* CaxMg1−xO (x = 0.369) (No. 225), random solid solution: r²SCAN atomic volume 11 Å³ per atom
* LaHPo (P-6m2), interstitial H: HSE (+/-) defect level above the top of the valence band 1.63 eV, (+/-) defect level below the bottom of the conduction band 0.60 eV
* C54 TiSi2 (Fddd), dilute In solute: r²SCAN (remark: it replaces Si) solution enthalpy at the solid solubility limit 1.76 eV, solute misfit volume 11.0 Å³ per solute atom
* CsHoCdTe3 (No. 63): r2SCAN+rVV10 with HSE06 band edges p-type pinning energy E_pin(p) − E_VBM -0.31 eV, n-type pinning energy below the conduction band minimum 0.44 eV
* Ca4MgTe5(0001) surface (No. 166), top layer a half-occupied layer of Mg, then Te: r2SCAN+rVV10 occupied surface-state energy relative to the VBM 0.17 eV, average surface stress (f_xx + f_yy)/2 (positive in tension) -1.1 N/m
* EuBi2S4 (Pnma), (001) surface, ending in S over S and Eu: r²SCAN specific surface energy 0.5 J/m^2
* CoPd2Pt(1 0 1) surface (No. 99), top layer Pd, then Pt: r²SCAN workfunction 4.9 eV
* α-bismuth sesquioxide, oxygen-site vacancy, lattice site 4e (0.28, 0.2, 0.21), growth environment where the defect forms most readily: r2SCAN with HSE06 band edges (remark: further charges may be stable) formation energy at the VBM for charge state +2 -2.76 eV, formation energy at the VBM for charge state +1 -0.60 eV, formation energy at the VBM for charge state 0 1.47 eV, formation energy at the VBM for charge state -1 4.29 eV, formation energy at the VBM for charge state -2 6.90 eV